DFT results

Task: estimate the optB88-vdW//rev-vdW-DF2 result for the (210) surface of PdAl in P213 (outer planes as cut: AlPd/Pd/Al/Al at depths of 0.0/0.2/0.3/0.4 Å) (remark: not checked against measurements).
Answer: surface energy per unit area 1.58 J/m²